First-principles data

low-density amorphous InGaZnO₄ (5.24 g/cm³), In atom (bonded to 5 O; 3.37 Å from the defect) at interstitial H (charge -1; as a hydroxyl; nearest metals Zn at 2.4 Å, In at 2.6 Å, In at 3.0 Å, Ga at 3.2 Å and Ga at 3.2 Å) | HSE06 on r2SCAN geometries (remark: such values missed their lab check, which had only other elements; a learned potential made the glass; metals trap two of the electrons, and in HSE06 such forms are almost never as stable as charge +1; includes a lasting rearrangement of the glass) | C_Q(¹¹⁵In): 250 MHz